Computed values

* sodium neptunium vanadium sulfide (Na2Np2VS6) [C2/m]: r²SCAN hole effective mass along a direction 17° from [10−1] 6.4 m0, b-axis hole mass mh,b 6.5 m0, hole effective mass along a direction 14° from [101] 12 m0
* Gd2SnH2 [I4/mmm]: r²SCAN zz component of the Gd electric-field-gradient tensor in its principal axis system 5.99 ×10²¹ V/m², Gd quadrupolar asymmetry parameter ηQ 0.01, Gd quadrupolar coupling constant CQ (absolute value) 184 MHz, maximum gadolinium nuclear quadrupole resonance (NQR) frequency 92.0 MHz, zz component of the Sn electric-field-gradient tensor in its principal axis system 7.24 ×10²¹ V/m², Sn quadrupolar asymmetry parameter ηQ 0.34